Computed values

Compound & Space group & System & Method & Calculated bandgap [eV] \\
\hline
rock-salt magnesium sulfide & - & - & HSE06@PBE & 3.88 \\
Al2PSb & P3m1 & at 1 GPa & DFT-PBE & 0.25 \\